TaTi3C2N2 [I4/mmm, no. 139]
functional: HSE06
E_form: -1.37 eV per atom

Ge3BiGaTe6 [R3m, no. 160]
functional: rev-vdW-DF2
remark: doubtful: it includes the strain energy of another functional's geometry
E_form: -0.14 eV per atom

Pd5GaP [P4/mmm, no. 123]
functional: SevenNet-0 (machine-learned potential)
E_form: -0.56 eV per atom

HfTi3Zn2 [P-3m1, no. 164]
functional: LDA
remark: doubtful: it includes the strain energy of another functional's geometry
E_form: -0.11 eV per atom

Cr3WSb8 [P422, no. 89]
functional: PBEsol
E_form: 0.15 eV per atom

TaB3 [C2/m, no. 12]
functional: PET-OMat-S (machine-learned potential)
E_form: -0.38 eV per atom

NbTiMo4 [Cmm2]
functional: HSE06
E_form: -0.04 eV per atom

Ti4Zn [I4/mmm]
functional: SevenNet-l3i5 (machine-learned potential)
E_form: -0.11 eV per atom

In2GaP2Sb [P3m1, no. 156]
functional: MS-B86bl
E_form: -0.11 eV per atom

MgZnSn [P6_3mc, no. 186]
functional: PBEsol
E_form: -0.10 eV per atom

SrYScTe4 [P2/m, no. 10]
functional: PBEsol
E_form: -1.42 eV per atom

SrAl2O4 [P21/m]
functional: SevenNet-0 (machine-learned potential)
E_form: -3.02 eV per atom
lab value: SrAl2O4 (SOL-A): formation enthalpy = -559.4 kcal/mol (298 K)

Cs2KIrBr6 [Fm-3m]
functional: PBEsol
E_form: -1.31 eV per atom

SrMgS2O8 [P-3m1]
functional: MACE-MPA-0 (machine-learned potential)
E_form: -2.24 eV per atom

InGa3P2Sb2 [Pm, no. 6]
functional: PET-OMat-S (machine-learned potential)
E_form: -0.16 eV per atom

Sn2SeTe [P4/nmm, no. 129]
functional: r2SCAN
E_form: -0.31 eV per atom

MgPtPdGe [Pmmm, no. 47]
functional: r2SCAN
E_form: -0.57 eV per atom

Fr2AsCl5 [I4mm, no. 107]
functional: PBEsol
E_form: -1.42 eV per atom

Fe3Se4 [Fd-3m]
functional: PBEsol
remark: not the ground state
E_form: -0.18 eV per atom
lab value: Fe3Se4 (C2/m): formation enthalpy = -50.7 kcal/mol, or -0.314 eV/atom (298 K)

Sr2HfSe4 [I4/mmm, no. 139]
functional: WC
E_form: -1.62 eV per atom

NbPdGe [P-6m2, no. 187]
functional: r2SCAN
E_form: -0.40 eV per atom

RhIr2Al4 [R-3m, no. 166]
functional: PBEsol
E_form: -0.87 eV per atom

Au2AgIn [P4/mmm]
functional: SCAN+rVV10
E_form: -0.17 eV per atom

HgSb2S4 [C2/m, no. 12]
functional: PBEsol
E_form: -0.28 eV per atom